Ca3SnI8 (P3m1)
functional: rev-vdW-DF2
mean electron mass: 0.41 m_e

B4N3P (R-3m), sheared by +1.5% between the [1-100] and [11-20] axes
functional: GLLB-SC
mean electron mass: 0.81 m_e

β-SiBr4
functional: rev-vdW-DF2
mean electron mass: 0.61 m_e

YInF6 (P4/mmm), (110) biaxial strain, ε = -0.75%
functional: r²SCAN+SOC
mean electron mass: 0.59 m_e